the gas-phase reaction AsCl2(NH2) → AsCl2 + NH2 by ωB97M-V//PBE0-D3(BJ) (remark: not checked against measurements) -> bond dissociation enthalpy (BDE) at 298 K 290.6 kJ/mol, free energy change ΔG for the reaction at 298 K, 1 bar 245 kJ/mol, free energy change ΔG for the reaction at 500 K, 1 bar 214 kJ/mol, free energy change ΔG for the reaction at 700 K, 1 bar 183 kJ/mol
reaction Ru(CH2CHCH2)2(cod)(g) + 5/3 chd(g) → Ru(s) + 5/3 cyclo[CH2CH2CH2CH2CHCH](g) + 14/3 CH2CCH2(g), chd: 1,3-cyclohexadiene, cod: 1,5-cyclooctadiene by ωB97M(2) with measured sublimation enthalpies (remark: the same calculation in ωB97M-V missed its lab check) -> ΔH_298K for the reaction 5.55 eV
Ag [Fm-3m], substitutional In-Pt pair (both on Ag sites), supercell size: 108 sites by RPBE on rescaled r2SCAN geometries (remark: not checked against measurements; only an order of magnitude, with no vibrational entropy) -> log10 of the equilibrium association constant K = [XY]/([X][Y]) in dilute solution at 100 °C (pair and free-solute concentrations per host atom) 2.5, log10 of the equilibrium association constant K = [XY]/([X][Y]) in dilute solution at 400 °C (pair and free-solute concentrations per host atom) 1.9
Y-substituted polar orthorhombic ZrO2 with Y on 6.25% of cation sites and 1.56% of the O sites vacant to compensate it, (111) film, εxx = εyy = 0%, single SQS cell (Zr30Y2O63), lowest unconstrained switching pathway found, 32 f.u. switched by GGA-PBEsol (remark: not checked against measurements) -> transition-state energy for polarization switching, relative to the initial polar state 27.9 meV per formula unit
CH4 adsorbed on silicon (100)-(2×1) terminated with one Cl per dimer atom, coverage 0.85 × 10¹⁴ cm⁻², molecular state by RPBE-D3//r2SCAN+rVV10 (remark: not checked against measurements) -> energy of adsorption, negative when adsorption is favorable -0.11 eV
alpha-Al2O3 [R-3c], C(Al)-N(O), charge -1, spin 1/2, about C1 symmetry, nucleus: Al with 6 O at 1.75 to 2.13 Å, 3.12 Å from the atom with the most spin by r2SCAN on HSE06 geometries (remark: this charge is never the stable one; the isotropic part lacks core polarization) -> ²⁷Al isotropic hyperfine coupling constant 20.3 MHz, ²⁷Al dipolar hyperfine coupling b (A∥ = a_iso + 2b) 1.47 MHz
amorphous SiO_x network with stoichiometry x = 1.5 (represented by Si44O66), reaction Si-O + HF → Si-F + H-O of one molecule with one Si-O bond, single site selected for low ETS, d(Si–O) = 1.65 Å, θ(Si–O–Si) = 136°, attacked Si bonded to 3 O + 1 Si, leaving O to 2 Si by r2SCAN+rVV10 (remark: the glass is a bond-switching model; the highest of 2 saddles) -> zero-point energy correction to the transition-state energy relative to the free gas and the empty glass 0.04 eV
aqueous equilibrium [Cu(HO2)2(H2O)3] + HO2⁻ ⇌ [Cu(HO2)3(H2O)]⁻ + 2 H2O, ligand, in any protonation state: peroxide by LC-ωPBE-D3(BJ)/SMD//B3LYP-D4 with no outer waters (remark: the same calculation in ωB97M-V/SMD missed its lab check; the method's mean absolute error on like measurements is 8.8 log units) -> log K for binding at 25 °C 10.7
gas-phase reaction [Mo(NH2)4]2 → 2 Mo(NH2)4 by a collision-limit estimate on r2SCAN-D4//PBE0-D3(BJ) (remark: not checked against measurements; the functionals disagree widely; the program warned about an electronic state) -> log10 k∞ (s⁻¹), upper bound, 200 °C -9.6, log10 k∞ (s⁻¹), upper bound, 300 °C -4.4, log10 k∞ (s⁻¹), upper bound, 400 °C -0.7
clean TiN(100) surface after uptake of 11.2 H atoms/nm², 0.71 nm² supercell by r2SCAN+rVV10 (remark: a rebuilt layer, which a real surface needn't reach) -> pre-modification mean Bader charge of surface Ti that becomes bonded to 1 added H 1.82 e, avg. Bader partial charge, surface Ti carrying 1 added H, after modification 1.72 e, mean Ti–N back-bond length before modification, for back bonds that stay intact, surface Ti bonded to 1 of the added H 2.096 Å, mean Ti–N back-bond length after modification, intact back bonds of surface Ti bonded to 1 added H 2.087 Å
amorphous InGaZnO_x (In/Ga/Zn molar ratio 1/3/6), Zn atom (bonded to 4 O at 1.89 to 1.97 Å), defect-free, melt-quenched sample 2 by HSE06 on r2SCAN geometries (remark: such values missed their lab check; a learned potential made the glass) -> electric quadrupole interaction constant C_Q(⁶⁷Zn) 8.0 MHz
Ni3Al [Pm-3m], B trapped at a vacancy of Ni, B next to 5 Ni by r2SCAN meta-GGA (remark: run without spin, though r2SCAN would give the crystal moments) -> closest B-Ni contact 1.89 Å, off-center displacement of B from the vacancy at the nearest ideal Ni site 1.38 Å
otherwise hydrogen-covered (000-1) face of 4H-SiC with bilayer steps, reaction C2H2(g) → C2H2* (addition to dangling bonds; one C atom bonds to each site) at two neighbouring atoms of a step's edge (bare Si and bare Si), 2.62 nm² supercell by HSE06-D3(BJ)//r2SCAN+rVV10 (remark: not checked against measurements; a structure isn't fully relaxed; its electronic state is in doubt) -> E_ads of the unreacted molecule (negative = bound) -0.20 eV, energy of the product relative to the separated reactants -4.34 eV
polar orthorhombic ZrO2 containing Ge on 6.25% of cation sites and uncompensated V_O on 3.12% of O sites, zero stress, single Zr30Ge2O62 SQS, single domain, axis 1 ∥ long axis, axis 3 ∥ P (fluorite reference) by r2SCAN meta-GGA (remark: not checked against measurements) -> elastic stiffness coefficient c44 (Voigt notation) 78 GPa, elastic stiffness coefficient c55 (Voigt notation) 70 GPa, elastic stiffness coefficient c66 (Voigt notation) 94 GPa
one Bi atom on free-standing pristine monolayer GaS, where it lands by r2SCAN+rVV10 (remark: this method missed its lab check) -> perpendicular distance from the mid-plane of the sheet 5.49 Å
rutile GeO2 [P42/mnm], Cu on Ge's site, charge -1, spin 1, about D2h symmetry, nucleus: Cu with 6 O at 1.94 to 1.96 Å, part of the defect and with the most spin by r2SCAN on HSE06 geometries -> spin density integrated over the atom's Voronoi cell 1.074 electrons
bare CoSi2(111), ending in a Si-Co-Si trilayer, C atom (bonded to 3 C and N) of intact adsorbed tBuNH2, coverage 0.91 per nm² by RPBE ΔSCF on r2SCAN+rVV10 geometries (remark: not checked against measurements) -> core-level C 1s binding-energy shift (relative to C bonded to N and 3 C in gaseous tBuNH2, after adding the adsorbate-free surface's work function) 0.24 eV
gas-phase reaction Rh(acac)3 → Rh(acac)2(CH3) + CH3C(O)CHCO, acac: acetylacetonate by optB88-vdW//PBE0-D3(BJ) (remark: not checked against measurements) -> molar enthalpy of reaction at 298 K 196.8 kJ/mol
gas-phase dissociative ionization e⁻ + InMe2(NEtMe) → InMe(NEtMe) + CH3⁺ + 2 e⁻ by ωB97M-V//ωB97X-D3(BJ) (remark: not checked against measurements) -> thermodynamic threshold (T = 0 K) 12.49 eV
amorphous SiO2 film surface with an areal OH density of 4.1/nm², reaction [C4H7O2]* + MoCl5 → Cl* + [C4H7O2]MoCl4 at a full inhibitor layer of butanoic acid (bound by nPrCOOH + OH* → C4H7O2* + H2O; 3.4 per nm²), less one molecule per cell,, surface cell area 1.45 nm² by rev-vdW-DF2//r2SCAN+rVV10 (remark: not checked against measurements; one patch of a glass that a learned potential made; the slab has a lower form) -> ΔETS (vs. separated reactants) 0.82 eV, transition-state energy relative to the adsorbed state 1.84 eV, ΔE_rxn (separated reactants → adsorbed products) -0.71 eV, ΔE_rxn (separated reactants → separated products) 0.14 eV
bare tungsten(110), bis(cyclopentadienyl)dimethylhafnium adsorbed on a full inhibitor layer of butanethiol (bound by BuSH → C4H9* + S* + ½ H2; 2.7 per nm²), surface cell area 1.48 nm² by transition-state theory on optB88-vdW//r2SCAN+rVV10 (remark: not checked against measurements; with estimated vibrations) -> activation energy for molecular desorption from the Arrhenius equation at 250 °C 0.85 eV, common logarithm of k_des in s⁻¹ for the molecularly adsorbed species leaving intact at 150 °C 7.6, common logarithm of k_des in s⁻¹ for the molecularly adsorbed species leaving intact at 250 °C 9.6, common logarithm of k_des in s⁻¹ for the molecularly adsorbed species leaving intact at 350 °C 10.9
amorphous In-Ga-Zn oxide (In:Ga:Zn = 1:3:2), O atom (bonded to 1 Ga and 3 Zn; 3.38 Å from the defect) at an O vacancy (charge 0; the missing O was bonded to 1 In, 1 Ga and 2 Zn; nearest metals Ga at 1.4 Å, Zn at 1.4 Å, In at 2.5 Å, Zn at 2.7 Å and Zn at 3.4 Å) by r2SCAN meta-GGA (remark: such values missed their lab check; a learned potential made the glass) -> NQCC C_Q for ¹⁷O 3.20 MHz, asymmetry parameter η of the electric field gradient tensor 0.82
a-InGaZnO4 (low density, 5.24 g/cc), Zn atom (neighbours O at 1.89, 1.92 and 1.92 Å; H at 1.68 Å; nearest metal Ga at 2.82 Å; 1.68 Å from the defect) at an O vacancy holding two H (charge +1; as two H on metals; the missing O was bonded to 2 In and 2 Zn; nearest metals In at 2.0 Å, In at 2.2 Å, Zn at 2.2 Å, Zn at 2.3 Å and Ga at 3.4 Å) by r2SCAN meta-GGA (remark: a learned potential made the glass; this form is never the stable one in HSE06) -> integrated s spin density within the atom's PAW sphere -0.009 electrons, spin-up minus spin-down p occupancy of the atom's PAW sphere 0.015 electrons, on-site d spin population (PAW sphere) 0.085 electrons
amorphous InGaZnO_x (In/Ga/Zn molar ratio 10/1/1), O atom (neighbours Ga at 1.86 Å (which has 3 O), Zn at 2.08 Å (4 O), In at 2.20 Å (5 O), In at 2.39 Å (6 O); 2.21 Å from the defect) at an O vacancy (charge +1; the missing O was bonded to 2 Ga and 1 Zn; nearest metals Ga at 1.8 Å, Ga at 1.9 Å, Zn at 2.1 Å, Ga at 3.2 Å and In at 3.5 Å) by HSE06 on r2SCAN geometries (remark: not checked against measurements; a learned potential made the glass; it may ionize in a larger cell; this form is never the stable one in HSE06) -> isotropic ¹⁷O hyperfine constant a_iso -69.3 MHz, ¹⁷O hyperfine principal value (smallest in magnitude) -60.7 MHz, principal ¹⁷O hyperfine coupling constant of intermediate magnitude -61.1 MHz, largest-magnitude principal value of the ¹⁷O hyperfine tensor -86.2 MHz